First-principles data

| crystal | space group | theory | remark | E$_f$ [eV atom⁻¹] | measured |
|---|---|---|---|---|---|
| ZnSiP$_2$ (zinc silicon diphosphide) | #115 | PET-MAD-S 1.6 (machine-learned potential) | - | -0.4 | ZnSiP2 (I-42d): formation enthalpy = -123.9 kJ/mol |
| Ag$_3$LiPd$_4$Zr$_4$ | #44 | PET-OMat-S (machine-learned potential) | - | -0.4 | - |
| Al$_2$Ni$_2$VTa | #115 | LDA | - | -0.3 | - |
| Ca2La2Rh | P4/mmm | HSE06 | doubtful: it includes the strain energy of another functional's geometry | -0.4 | - |
| Ni$_3$MgS$_4$ | #215 | r2SCAN+rVV10 | - | -0.4 | - |
| YMoGa | P4/nmm | LDA | doubtful: it includes the strain energy of another functional's geometry | -0.4 | - |
| Cu2HgSnS4 | I-42m | PET-OMat-S (machine-learned potential) | - | -0.3 | - |
| ZnSnS$_2$ | #186 | r2SCAN+rVV10 | - | -0.7 | - |
| orthorhombic lanthanum copper oxide | - | r2SCAN | - | -2.8 | - |
| In$_5$N$_3$As$_2$ | #166 | r2SCAN | - | 0.2 | - |
| MoWTa$_2$C$_4$ | #25 | r2SCAN | - | -0.3 | - |
| Zn$_5$S$_2$SeTe$_2$ | #160 | r2SCAN | - | -0.7 | - |